DFT results

- RuNiSi₄ in P4/mmm, tetragonal, Mn incorporated on the Ru sublattice (MnRu), 1 out of 4: GGA-PBE ΔE_sub 0.6 eV
- SiGe in Cm, Ga substituting for Si (site 2 of 6), 1 in 18: r²SCAN (remark: doubtful: it includes the strain energy of another functional's geometry) ΔE_sub 0.4 eV
- Bi₄Sb₂Te₉ in P1̄, triclinic, Sn incorporated on the Sb sublattice (SnSb), 1 out of 4: rVV10 ΔE_sub -0.1 eV
- ZrMoN₂ in P6̄m2, hexagonal, C incorporated on the N sublattice (CN), 1 out of 18: r²SCAN ΔE_sub 0.8 eV
- ordered Ga₀.₅Al₀.₅As₀.₅Sb₀.₅ in P3m1, trigonal, Ti incorporated on the Al sublattice (TiAl), 1 out of 9: PW91 (remark: doubtful: it includes the strain energy of another functional's geometry) ΔE_sub 0.9 eV
- Ti₂NbVO₈ in P1, triclinic, Pb incorporated on the Ti sublattice (Pb_{Ti}) (site 2 of 2), 1 out of 6: GGA-PBEsol (remark: doubtful: it includes the strain energy of another functional's geometry) ΔE_sub 5.4 eV
- ordered SbAsSe₁.₅Te₁.₅ in Cm, monoclinic, Bi incorporated on the Se sublattice (BiSe) (site 1 of 3), 1 out of 9: MACE-MPA-0+D3(BJ) (machine-learned potential) ΔE_sub 1.1 eV
- Nb2MoCN2 in P-6m2, In substituting for Mo, 1 in 4: SCAN (remark: doubtful: it includes the strain energy of another functional's geometry) ΔE_sub 3.8 eV
- NbSiC₂ in P6₃mc, hexagonal, Sc incorporated on the Nb sublattice (ScNb), 1 out of 8: GGA-PBEsol (remark: doubtful: it includes the strain energy of another functional's geometry) ΔE_sub -0.6 eV
- RuIrSi₂ in P4/mmm, tetragonal, In incorporated on the Ir sublattice (InIr), 1 out of 8: GGA-PBEsol ΔE_sub 3.6 eV
- hafnium nickel tin half-Heusler, Sb incorporated on the Sn sublattice (SbSn), 1 out of 8: LDA ΔE_sub 0.0 eV
- Li7Mg in P-6m2, Ag substituting for Mg, 1 in 6: PBE+D4 (remark: doubtful: it includes the strain energy of another functional's geometry) ΔE_sub 0.1 eV
- Ga5AlAs6 in P3m1, Hg substituting for Ga (site 5 of 5), 1 in 15: r2SCAN+rVV10 (remark: doubtful: it includes the strain energy of another functional's geometry) ΔE_sub 1.8 eV
- MgCu4Sn in F-43m, In substituting for Mg, 1 in 4: MACE-MPA-0 (machine-learned potential) ΔE_sub 0.8 eV
- fcc nickel, substitutional Fe impurity (FeNi), 1 out of 27: GGA-PBE ΔE_sub -0.4 eV
- ordered WSe₁.₅Te₀.₅ in P3m1, trigonal, P incorporated on the Te sublattice (PTe), 1 out of 4: PET-OMat-S+D3(BJ) (machine-learned potential) ΔE_sub -0.2 eV